ordered Sn0.5Ge0.5O2 (Cmmm), +2% uniaxial strain along [001] by HSE06@PBE => calculated energy gap 2.22 eV
In4N3As (P3m1) by PBE0 => calculated energy gap 0.00 eV
intermetallic Fe3Ni2 (P4/mmm) by revTPSS => calculated energy gap 0.00 eV
GaAl2Sb3 (P3m1) by HSE06@PBE => calculated energy gap 1.16 eV
Cr4GaAlC2 (P-6m2) by rSCAN => calculated energy gap 0.00 eV
Na2Si2O5 (disodium disilicate) (P4/mmm), +0.5% biaxial strain in the (100) plane by LDA => calculated energy gap 1.50 eV
Zr2TiSiO8 (I-4m2) by PBE+U => calculated energy gap 3.72 eV
ordered Sc0.5In0.5N (P4/mmm), -2% uniaxial strain along [110] by GW (G₀W₀@PBE) => calculated energy gap 1.22 eV